DFT results

When a surface Hf atom (bonded to 6 O, and to Cl of the adsorbate; 1.9 Å below the adsorbate-free surface's top heavy atom; one of 2 alike) beside intact adsorbed MoOCl4 on hydroxylated monoclinic HfO2(-111), with 2.3 terminal OH and 2.3 bridging OH per nm² (coverage 0.76 per nm²) is calculated with r2SCAN ΔSCF on r2SCAN+rVV10 geometries (remark: its lab check passed, but had no case like this; partly dissociated, with a bond stretched by over 18%; a bond of the surface opens; less sure for a transition metal in a compound), the ΔBE(Hf 4f7/2) vs. the substrate peak is -0.07 eV, the Hf 4f7/2 initial-state shift vs. the substrate line is -0.07 eV and the final-state contribution to the Hf 4f7/2 core-level shift relative to the substrate peak is 0.00 eV. We ran HSE06 ΔSCF on r2SCAN+rVV10 geometries on a Hf atom (in C2H6HfO2; bonded to 2 O, and to 3 O of the surface) of the adsorbed product of the step O-H* + O-Hf(OMe)3* → (O)2Hf(OMe)2* + MeOH (earlier: Hf(OMe)4 monomer binds at O-H and loses OMe as MeOH) on amorphous SiO2 with 4.1 OH per nm² (coverage 0.69 per nm²) (remark: not checked against measurements; one small patch, and a learned potential made the glass; the surface is metastable, as it has a lower form; the product may have lower forms; less sure for a transition metal in a compound) and found that its core-level Hf 4f7/2 binding-energy shift (relative to Hf bonded to 4 O in gaseous Hf(OMe)4) is 0.98 eV.